DFT results

r2SCAN+SOC gives the tetragonal Ru<sub>3</sub>Nb<sub>2</sub>Y (1 1 0) surface (P4/mmm) (6.7 Å film) (remark: doubtful: it includes the strain energy of another functional's geometry) a surface formation energy of 2.01 J m⁻².